a fit to the RPA's screening (on r2SCAN's bands) run on SiTe₂ (No. 72) finished: inverse range of the screening = 1.13 Å⁻¹
a fit to the RPA's screening (on r2SCAN's bands) run on Ag3Sn5P6 (I-42m) finished: inverse range of the screening = 1.22 Å⁻¹
a fit to the RPA's screening (on r2SCAN's bands) run on Ca4MgTe5 (R-3m) finished: inverse range of the screening = 1.18 Å⁻¹
a fit to the RPA's screening (on r2SCAN's bands) run on Be₅Al₆Ge₅As₁₆ (No. 81) finished: inverse range of the screening = 1.20 Å⁻¹